DFT results

When In₂Ti₄O₉ (P-1) is calculated with r2SCAN+rVV10, the weighted surface energy of the Wulff shape is 0.43 J m⁻², the percentage of total facet area from the dominant form in the equilibrium morphology is 63 %, the equilibrium morphology flatness is 3.6, the elongation of the Wulff shape is 1.02, the degree of sphericity of the equilibrium crystal habit is 0.67 and the formation energy E_f of 5 nm NPs is -2.768 eV atom⁻¹. We ran r2SCAN meta-GGA on BaSr₄Zn₂TiN₆ (P4/nmm) and found that its weighted surface energy of the Wulff shape is 0.60 J m⁻², its percentage of total facet area from the dominant form in the equilibrium morphology is 47 %, its equilibrium morphology flatness is 1.83, its elongation of the Wulff shape is 1 and its formation energy E_f of 5 nm NPs is -0.842 eV atom⁻¹. We ran r2SCAN meta-GGA on Hf₂MnCd₂ (I4/mmm) and found that its weighted surface energy of the Wulff shape is 1.30 J m⁻², its equilibrium morphology flatness is 1.38, its elongation of the Wulff shape is 1 and its formation energy E_f of 5 nm NPs is 0.152 eV atom⁻¹. We ran r2SCAN meta-GGA on CsNa₂Lu₇O₁₂ (C2/m) and found that its weighted surface energy of the Wulff shape is 0.45 J m⁻², its percentage of total facet area from the dominant form in the equilibrium morphology is 67 %, its equilibrium morphology flatness is 4.43, its elongation of the Wulff shape is 1.01, its degree of sphericity of the equilibrium crystal habit is 0.62 and its formation energy E_f of 5 nm NPs is -3.245 eV atom⁻¹.